{"compound": "Ru(0001) slab carrying a complete H adlayer in the fcc hollows", "system": "reaction Hf(NEtMe)4 → Hf(NEtMe)3* + NEtMe* (Hf(NEtMe)4 = tetrakis(ethylmethylamido)hafnium), in-plane cell area 1.01 nm², pressure of the gas 10 Pa", "method": "transition-state theory on rev-vdW-DF2//r2SCAN+rVV10", "remark": "this method missed its lab check on sticking probabilities; a lower path may exist; another reaction may be faster; crowded by its periodic images; the product can fall back, so it assumes a further step that takes 1 s; with estimated vibrations", "log10 of the net rate per site in s⁻¹ at 150 °C, for this reaction in the absence of competing ones": -11.5, "log10 of the net rate per site in s⁻¹ at 250 °C, for this reaction in the absence of competing ones": -12.5, "log10 of the net rate per site in s⁻¹ at 350 °C, for this reaction in the absence of competing ones": -13.1, "log10 of the net rate per site in s⁻¹ at 450 °C, for this reaction in the absence of competing ones": -13.5}